DFT results

Within RPBE ΔSCF on r²SCAN+rVV10 geometries, a surface Ir atom (bonded to 9 Ir, and to F of the adsorbate; level with the adsorbate-free surface's top heavy atom; Ir-Ir 2.65 to 2.77 Å, Ir-adsorbate F 2.20 Å; one of 2 alike) beside the adsorbed product of the step WF6 → WF5* + F* on bare Ir(111) slab (adsorbate coverage of 0.98 per nm²) (remark: its lab check passed, but had no case like this; the product may have lower forms) is found to have an Ir 4f7/2 core-level binding energy relative to EF (calibrated against one experimental peak) of 60.54 eV and a ΔEB(Ir 4f7/2) relative to the substrate line of -0.27 eV.